Calculated properties

Task: estimate the r2SCAN meta-GGA result for RuTi2B2 in P4/mbm.
Answer: cell length a 5.845 Å, unit-cell parameter c 3.185 Å, theoretical density 6.666 g/cm³, mean NN distance 2.136 Å and separation of the closest pair of atoms 1.806 Å

Task: estimate the r2SCAN+SOC result for the (010) surface of HfPd8Al2 in Immm (10.3 Å film).
Answer: workfunction 4.53 eV

Q: What does MACE-MPA-0 (machine-learned potential) give for a neutral Pd vacancy defect in BiSnAuPd in P3m1 (36-atom host supercell, chemical potentials taken from the elemental phases)?
A: The defect formation energy is 0.92 eV.

Q: What does optB88-vdW give for Mg3Ir2RhIn3 in P-62m?
A: The mean density of states in a window of roughly ±0.4 eV centred on E_F is 0.405 states/eV per atom.

Task: estimate the r2SCAN+rVV10 result for Al11NaN12 in R3 (dopants far apart).
Answer: highest spin moment of any atom 0.582 μ_B

Task: estimate the DFT (PBEsol) result for the (10-10) facet of SnCoF6 in R-3 (6.0 Å thick layer).
Answer: mean NN distance 1.948 Å, slab thickness between the outermost nuclei 6.944 Å and separation of the closest pair of atoms 1.858 Å

Q: What does DFT (PBEsol) give for the (10-10) surface of TiNiSi in P-62m (15.7 Å film)?
A: The workfunction is 3.67 eV.

Q: What does r2SCAN meta-GGA give for the (001) facet of MoMg3N3 in Cmcm (11.1 Å thick layer)?
A: The mean NN distance is 2.003 Å, the slab thickness between the outermost nuclei is 9.128 Å and the separation of the closest pair of atoms is 1.822 Å.

Task: estimate the DFT-LDA result for Y3PTe2 in P-3m1.
Answer: calculated bandgap 0.00 eV

Task: estimate the DFT (PBEsol) result for the (101) facet of NiZr4P in P4/mcc (8.1 Å thick layer).
Answer: mean density of states in a window of roughly ±0.2 eV centred on E_F 1.021 states/eV per atom

Q: What does r2SCAN meta-GGA give for a neutral Te vacancy defect (site 3 of 4) in a sheet of rhenium ditelluride (36-atom supercell, Te-rich conditions)?
A: The defect formation energy is 2.45 eV.

Q: What does r2SCAN meta-GGA give for a neutral Ga vacancy defect (site 3 of 4) in Ga2InP3 in P3m1 (36 atoms per supercell) (remark: doubtful: the moment doesn't fit the electron count, so bands are partly filled on this k-mesh)?
A: The total magnetization of the cell is 0.875 μ_B and the highest spin moment of any atom is 0.084 μ_B.

Q: What does r2SCAN meta-GGA give for the (100) facet of Al2Ga2Ca in P4/nmm (4.3 Å thick layer) (remark: doubtful)?
A: The mean density of states in a window of roughly ±0.2 eV centred on E_F is 0.349 states/eV per atom.

Q: What does r2SCAN meta-GGA give for AgIn6Au5Sn3 in P1?
A: The cell length a is 4.632 Å, the b lattice parameter is 8.091 Å and the unit-cell parameter c is 10.40 Å.

Q: What does DFT (PBEsol) give for the (001) facet of gallium(II) oxide in P41212 (11.2 Å thick layer)?
A: The workfunction is 5.32 eV.

Q: What does HISS give for SnW2S5Te in Cm?
A: The calculated minimum direct band gap is 1.288 eV.

Q: What does GAM give for Al6Co5Pt in Cmmm?
A: The mean density of states in a window of roughly ±0.4 eV centred on E_F is 0.488 states/eV per atom, the spin polarization ratio near the Fermi energy is 23.86 % and the highest spin moment of any atom is 0.476 μ_B.

Task: estimate the rVV10 result for U4CoPt3Sn2 in Amm2 (remark: doubtful).
Answer: formation energy per atom -0.56 eV/atom

Task: estimate the HSE06 hybrid DFT result for a neutral H vacancy defect in H2Pb3O3I2 in P-1 (40 atoms per supercell).
Answer: calculated largest E_g near the Fermi energy 2.930 eV and calculated electronic gap between occupied and empty levels 0.000 eV

Q: What does HISS give for a slab model of the (100) surface of SnPd2Ca (thickness: approx. 8 Å, indexing: ordered cell)?
A: The mean density of states in a window of roughly ±0.2 eV centred on E_F is 0.428 states/eV per atom.

Q: What does r2SCAN meta-GGA give for neutral B on the Mn site (8-fold site) in Mn5BGe3 in P63/mcm (36 atoms per supercell)?
A: The mean outward displacement of first-shell atoms from the defect site is -0.081 Å and the maximum host-atom displacement Δr_max is 0.386 Å.

Task: estimate the HSE06 hybrid DFT result for the (100) facet of MoW6 in I4/mmm (6.3 Å thick layer) (remark: doubtful: the cells may differ in a second way, such as a distortion that only some of them made, so their differences needn't come from the stated change).
Answer: mean density of states in a window of roughly ±0.2 eV centred on E_F 0.801 states/eV per atom

Q: What does r2SCAN meta-GGA give for a slab model of the (100) surface of HfGeTe (approximately 10 Å thick)?
A: The workfunction is 4.46 eV.

Task: estimate the rVV10 result for Al substituting for Si (site 4 of 5) in Sn5Ge2Si5 in Pm (with 20% aluminum).
Answer: mean density of states in a window of roughly ±0.4 eV centred on E_F 0.183 states/eV per atom

Q: What does DFT (PBEsol) give for Ge substituting for N in Lu2C3N6 in R32 (1 out of 18)?
A: The total magnetization of the cell is 1 μ_B and the highest spin moment of any atom is 0.088 μ_B.

Task: estimate the r2SCAN meta-GGA result for W3SeO12 in R-3.
Answer: theoretical density 7.200 g/cm³, mean NN distance 1.847 Å, cell length a 5.040 Å, unit-cell parameter c 25.87 Å, average distance between W and its 6 nearest neighbours 1.904 Å and average distance between Se and its 6 nearest neighbours 1.783 Å

Task: estimate the SevenNet-l3i5 (machine-learned potential) result for Pd4Hg3 in Immm.
Answer: Hill-averaged shear modulus G_H 25.96 GPa, Young's modulus (Voigt–Reuss–Hill average) 72.65 GPa, maximum zone-centre phonon frequency ω_max of the modelled cell 152.9 cm-1, Hill-averaged Poisson ratio 0.399, longitudinal acoustic velocity (polycrystalline average) 3.360 km s⁻¹ and polycrystalline transverse sound velocity 1.375 km s⁻¹

Task: estimate the PBEsol+SOC result for GaFe4Ti3 in P4/mmm.
Answer: mean density of states in a window of roughly ±0.2 eV centred on E_F 0.603 states/eV per atom

Q: What does HSE06 hybrid DFT give for a neutral Al-on-Zr antisite (site 2 of 2) in Zr4AlC2Sb in P-6m2 (32-atom cell, from the pure elements) (remark: doubtful: it includes the strain energy of another functional's geometry)?
A: The defect formation energy is 2.71 eV.

Task: estimate the r2SCAN meta-GGA result for the (110) surface of CaLaZn in I4mm (12.7 Å film).
Answer: mean density of states in a window of roughly ±0.2 eV centred on E_F 0.953 states/eV per atom

Task: estimate the r2SCAN meta-GGA result for AlPt2Hf2Sb in I-42d.
Answer: theoretical density 12.15 g/cm³, mean NN distance 2.662 Å, cell length a 6.258 Å, unit-cell parameter c 12.51 Å and average distance between Al and its 10 nearest neighbours 2.934 Å

Task: estimate the r2SCAN meta-GGA result for Nb substituting for Si in wurtzite-derived zinc silicon nitride (1 out of 8).
Answer: substitution energy 2.76 eV